DFT results

Q: What does LAK on r2SCAN geometries give for a Zn atom (neighbours O at 1.94 and 2.00 Å; H at 1.55 Å; nearest metal In at 2.93 Å; 1.55 Å from the defect) at an O vacancy holding one H (charge 0; as H on metal; the missing O was bonded to 1 In, 1 Ga and 1 Zn; nearest metals Zn at 2.1 Å, Ga at 2.2 Å, In at 2.3 Å, Zn at 2.8 Å and In at 3.0 Å) in InGaZnO₄ (amorphous, low density, 5.24 g/cm³) (remark: a learned potential made the glass; this form is never the stable one in HSE06)?
A: The net s spin on the atom (in its PAW sphere) is -0.004 electrons, the net p spin on the atom (in its PAW sphere) is 0.005 electrons and the net d spin on the atom (in its PAW sphere) is 0.008 electrons.